formula, symmetry, system, method, remark, result
"C–Mn pair (neutral atoms, isolated)", -, "lowest electronic state found, relative to the separated-atom limit", scalar-relativistic r2SCAN, not checked against measurements, interaction energy (0.35 Å apart) 883.1 eV; interaction energy (0.4 Å apart) 633.5 eV; interaction energy (0.45 Å apart) 464.2 eV; interaction energy (0.5 Å apart) 340.9 eV; interaction energy (0.6 Å apart) 182.5 eV; interaction energy (0.7 Å apart) 98.50 eV
ZrCp(NMe2)3 adsorbed on amorphous InGaZnO4 with 6.9 OH per nm², -, associative (non-dissociative) adsorption at 0.86 nm⁻², ωB97M-V//r2SCAN+rVV10, "not checked against measurements; one small patch, and a learned potential made the glass; the surface is metastable, as it has a lower form; at best metastable, as a reacted form is lower in r2SCAN+rVV10", adsorption energy (negative if bound) -1.81 eV
"Mg-doped layered hexagonal ZnO (66.7% of cation sites, layers held flat)", -, "pinned to the wurtzite polymorph's (0001) surface mesh, biaxial in-plane strain of +1%, cation disorder from a single Mg32Zn16O48 SQS", r2SCAN+rVV10, -, volume per cation site 20.83 Å³; c/a ratio 1.351; mean in-plane stress (positive if tensile) -18.4 GPa
"monoclinic ZrO2(-111), hydroxylated (4.5 bridging OH per nm²)", -, "reaction O-H* + MoCp2H2 → O-MoH(C5H5)2* + H2 (MoCp2H2 = bis(cyclopentadienyl)dihydridomolybdenum), A = 1.33 nm², P = 10 Pa", transition-state theory on ωB97M-V//r2SCAN+rVV10, r2SCAN+rVV10 missed its lab check on sticking probabilities; includes a rearrangement of the surface; with estimated vibrations, "log10 of the net rate per site in s⁻¹, ignoring competing reactions (150 °C) -14.7; log10 of the net rate per site in s⁻¹, ignoring competing reactions (250 °C) -12.0; log10 of the net rate per site in s⁻¹, ignoring competing reactions (350 °C) -10.2; log10 of the net rate per site in s⁻¹, ignoring competing reactions (450 °C) -8.8"
gaseous Co(C2H5)I(CO)3, -, -, ωB97M-V//ωB97X-D3(BJ), -, ground-state spin multiplicity 2
reaction RuCp2(g) + 20 H2O(g) → Ru(s) + 10 CO2(g) + 25 H2(g), -, -, rev-vdW-DF2, "this method missed its lab check, putting depositions too far uphill", electronic reaction energy 7.86 eV; reaction free energy with each gas at 1 bar (200 °C) -3.49 eV; reaction free energy with each gas at 1 bar (300 °C) -4.95 eV; reaction free energy with each gas at 1 bar (400 °C) -6.48 eV
LaAlGe, I41md, r2SCAN structure, LAK, -, "product ρλ of resistivity and mean free path (constant mean free path, along a) 117 ×10⁻¹⁶ Ω m²; product ρλ of resistivity and mean free path (constant mean free path, along c) 161 ×10⁻¹⁶ Ω m²; product ρλ of resistivity and mean free path (constant mean free path, from the conductivity's mean over directions) 128 ×10⁻¹⁶ Ω m²"
amorphous In-Zn oxide (In:Zn = 2:1), -, "In atom (bonded to 6 O; 2.82 Å from the defect) at an O vacancy holding two H (charge +2; as one H on metal and a hydroxyl; the missing O was bonded to 4 In; nearest metals In at 2.1 Å, In at 2.2 Å, In at 2.7 Å, In at 3.1 Å and In at 3.5 Å)", DFT-r2SCAN, "not checked against measurements; a learned potential made the glass; without the cell's charged background, about 0.2 eV higher per unit of positive charge; with the core hole its sign may differ", initial-state In 1s binding-energy shift (relative to its element's mean in the defect-free film) 0.13 eV; initial-state In 1s binding-energy shift (relative to the same atom without the defect) 0.30 eV